DFT results

- GaPdSc (space group P6_3/mmc): DFT-r2SCAN 400–700 nm absorption cross section per volume of a sphere in water in the small-particle limit 18 μm²/μm³, 700–1350 nm absorption cross section per volume of a sphere in water in the small-particle limit 7.8 μm²/μm³
- NpNa2F6 (space group C2): DFT-r2SCAN electron DOS mass m_de 38 m₀, CB effective density of states at 300 K 5.8e+21 cm^-3, splitting between the lowest CB and the next like-spin CB 0.00 eV, density of states effective mass of holes 48 m₀, effective DOS N_v (T = 300 K) 8.2e+21 cm^-3, E(VB) − E(VB−1) in the spin channel of the valence-band maximum 0.00 eV